Computed values

r2SCAN meta-GGA run on Cs5Ge2TeS6 in P-1 finished: shear modulus G = 6 GPa, tensile modulus = 15 GPa
r2SCAN meta-GGA run on AgInS2 in P6_3mc finished: shear modulus G = 18 GPa, tensile modulus = 50 GPa
r2SCAN meta-GGA run on Ba2ZrO3 in Immm finished: shear modulus G = 44 GPa, tensile modulus = 113 GPa
r2SCAN meta-GGA run on akimotoite (MgSiO3) in R-3 finished: shear modulus G = 134 GPa, tensile modulus = 332 GPa; vs experiment: shear modulus = 132 GPa (ilmenite, 298 K, Voigt-Reuss-Hill average); MgSiO3 (phase not stated): Young's modulus = 90 GPa (ceramic)
r2SCAN+U run on Cu2Mg3O5 in C2/m finished: shear modulus G = 94 GPa, tensile modulus = 232 GPa
r2SCAN meta-GGA run on CaBe5P4 in P2/m finished: shear modulus G = 68 GPa, tensile modulus = 162 GPa
r2SCAN meta-GGA run on LuScFe8B2 in P6/mmm finished: shear modulus G = 91 GPa, tensile modulus = 230 GPa
r2SCAN meta-GGA run on CuHgO2 in I41/a finished: shear modulus G = 32 GPa, tensile modulus = 85 GPa
r2SCAN meta-GGA run on Ba2La3Ti2Nb2O15 in P-3c1 finished: shear modulus G = 65 GPa, tensile modulus = 168 GPa
r2SCAN meta-GGA run on TiVN2 in C2/c finished: shear modulus G = 193 GPa, tensile modulus = 469 GPa
r2SCAN meta-GGA run on nine-layer rhombohedral BaRuO3 finished: shear modulus G = 45 GPa, tensile modulus = 120 GPa
r2SCAN+U run on Lu2CuFeO5 in R3m finished: shear modulus G = 46 GPa, tensile modulus = 126 GPa
r2SCAN meta-GGA run on CsMgMnBi2 in P4_2/mmc finished: shear modulus G = 12 GPa, tensile modulus = 29 GPa
r2SCAN meta-GGA run on Mg4Hf2TaV2N9 in C2/m finished: shear modulus G = 168 GPa, tensile modulus = 397 GPa
r2SCAN meta-GGA run on Mn9Ir4Pd7 in P4mm finished: shear modulus G = 85 GPa, tensile modulus = 217 GPa
r2SCAN meta-GGA run on Sr4Sb2O9 in P2_1/c finished: shear modulus G = 56 GPa, tensile modulus = 145 GPa
r2SCAN meta-GGA run on SrTiIrO6 in P312 finished: shear modulus G = 44 GPa, tensile modulus = 115 GPa
r2SCAN+U run on Li6Ni3Fe5CrO15 in C2/c finished: shear modulus G = 101 GPa, tensile modulus = 250 GPa
r2SCAN meta-GGA run on Mn3PtSb2 in P-4m2 finished: shear modulus G = 36 GPa, tensile modulus = 94 GPa
r2SCAN meta-GGA run on Sc2S3 in Fddd finished: shear modulus G = 42 GPa, tensile modulus = 102 GPa
r2SCAN+U+rVV10 run on CuCoVO4 in Imma finished: shear modulus G = 42 GPa, tensile modulus = 116 GPa
r2SCAN+rVV10 run on MgPdTe in F-43m finished: shear modulus G = 25 GPa, tensile modulus = 68 GPa
r2SCAN+U run on NiMnRuO4 in Imma finished: shear modulus G = 49 GPa, tensile modulus = 133 GPa
r2SCAN+U run on Be4Al5V3O16 in Pm finished: shear modulus G = 142 GPa, tensile modulus = 353 GPa
r2SCAN meta-GGA run on BaCa2MnPHF4 in P4/nmm finished: shear modulus G = 38 GPa, tensile modulus = 96 GPa
r2SCAN meta-GGA run on Hf6Nb2Mn11 in P-6m2 finished: shear modulus G = 76 GPa, tensile modulus = 180 GPa
r2SCAN+rVV10 run on Cr2Te2S in Pbcn finished: shear modulus G = 47 GPa, tensile modulus = 117 GPa
r2SCAN meta-GGA run on YMgNi4 in F-43m finished: shear modulus G = 63 GPa, tensile modulus = 163 GPa
DFT (PBEsol) run on Pa2AlC2 in I4/mmm finished: shear modulus G = 94 GPa, tensile modulus = 236 GPa
r2SCAN meta-GGA run on K2GeH6 in Fm-3m finished: shear modulus G = 12 GPa, tensile modulus = 29 GPa
r2SCAN meta-GGA run on Re3Tc3MnB3 in P6_3mc finished: shear modulus G = 157 GPa, tensile modulus = 403 GPa
r2SCAN meta-GGA run on Nb3Fe3H in Fd-3m finished: shear modulus G = 62 GPa, tensile modulus = 166 GPa